* BiAlRhO$_6$ [P-31c]: r²SCAN absolute value of the nuclear quadrupole coupling constant of aluminum 1.11 MHz, highest nuclear quadrupole resonance frequency of aluminum 0.333 MHz, rhodium electric field gradient (V$_{zz}$) 4.51 ×10²¹ V/m², EFG asymmetry (Rh) 0.00, oxygen electric field gradient (V$_{zz}$) 9.83 ×10²¹ V/m², EFG asymmetry (O) 0.87
* CeNi(BO$_3$)$_2$ [R-3]: r2SCAN+U absolute value of the nuclear quadrupole coupling constant of boron 2.66 MHz, highest nuclear quadrupole resonance frequency of boron 1.33 MHz, oxygen electric field gradient (V$_{zz}$) -5.45 ×10²¹ V/m², EFG asymmetry (O) 0.73, absolute value of the nuclear quadrupole coupling constant of oxygen 3.37 MHz, highest nuclear quadrupole resonance frequency of oxygen 0.932 MHz